When a complex of a substitutional Ga impurity at the Al site and a substitutional Ga impurity at the Al site in aluminium nitride (AlN) is calculated with HSE, the complex binding energy for Fermi energy at the valence band edge (energy cost of separating the pair) is -0.01 eV, the complex binding energy for Fermi energy at mid-gap (energy cost of separating the pair) is -0.01 eV, the complex binding energy for Fermi energy at the conduction band edge (energy cost of separating the pair) is -0.01 eV and the complex binding energy for neutral defects (energy cost of separating the pair) is -0.01 eV.

When Te vacancy in MgCdTe2 (P-4m2) is calculated with r2SCAN+rVV10 with HSE06 band edges (remark: further charges may be stable), the E_ZPL (hole capture, initial charge +1) is 1.51 eV, the Franck–Condon relaxation energy on hole trapping by the +1 charge state is 1.10 eV, the mean phonon energy of the q → q + 1 hole-capture transition with q = +1 is 10 meV, the lower bound on the Huang–Rhys factor S for hole capture in charge state +1 is 111.9 and the classical NMP hole-capture barrier (initial charge state +1) is 0.04 eV.

When a single cobalt impurity atom in orthorhombic Ru3IrO8 (#71) is calculated with r²SCAN (remark: it replaces Ru), the enthalpy of solution at saturation is 0.44 eV and the relaxation volume ΔV_rel is -5.7 Å³ per solute atom.

We ran r2SCAN+rVV10 with HSE06 band edges on a substitutional N impurity at the Se site in monoclinic Sr6SeS5 (#12) and found that its ε(+1/0) − Ev is 0.65 eV, its Ec − ε(+1/0) is 2.71 eV, its ε(0/−1) − Ev is 1.70 eV and its Ec − ε(0/−1) is 1.65 eV.